First-principles data

Zn<sub>3</sub>CaSi [Imma, orthorhombic] / r2SCAN / bare intraband plasma frequency ħω_p 4.80 eV / lowest principal unscreened plasma frequency 4.24 eV / first (lowest) plasmon energy 13.27 eV / solar-weighted absorptance of an optically thick sample 42 % / T<sub>vis</sub> of a 10 nm film 23 % / width of the hyperbolic region 0.00 eV
Ga<sub>2</sub>ZnBaSi [Imm2, orthorhombic] / r2SCAN / bare intraband plasma frequency ħω_p 3.66 eV / lowest principal unscreened plasma frequency 2.83 eV / first (lowest) plasmon energy 12.39 eV / solar-weighted absorptance of an optically thick sample 43 % / T<sub>vis</sub> of a 10 nm film 17 % / width of the hyperbolic region 0.16 eV
Rh<sub>2</sub>CoYC [P4/mmm, tetragonal] / r2SCAN / bare intraband plasma frequency ħω_p 1.76 eV / lowest principal unscreened plasma frequency 1.62 eV / first (lowest) plasmon energy 11.72 eV / solar-weighted absorptance of an optically thick sample 48 % / T<sub>vis</sub> of a 10 nm film 22 % / width of the hyperbolic region 0.00 eV
Ge<sub>2</sub>Te<sub>3</sub> [R-3m, rhombohedral] / r2SCAN+rVV10 / bare intraband plasma frequency ħω_p 4.43 eV / lowest principal unscreened plasma frequency 3.50 eV / first (lowest) plasmon energy 17.01 eV / solar-weighted absorptance of an optically thick sample 46 % / T<sub>vis</sub> of a 10 nm film 28 % / width of the hyperbolic region 0.00 eV